Calculated properties

According to transition-state theory on r²SCAN+rVV10, the reaction ZrCp(NMe2)3 → C11H22N3Zr* + H* (by C-H scission; ZrCp(NMe2)3 = (cyclopentadienyl)tris(dimethylamido)zirconium) on W(110) (clean surface) (1.13 nm² cell, gas at 10 Pa) (remark: this method missed its lab check on sticking probabilities; crowded by its periodic images; the adsorbed molecule has a nearly broken bond) has a Arrhenius activation energy of the reaction from the adsorbed state (250 °C) of 0.78 eV, a log10 of the prefactor of the reaction from the adsorbed state in s⁻¹ (250 °C) of 10.9 and a log10 of the rate constant of the reaction from the adsorbed state in s⁻¹ (250 °C) of 3.3.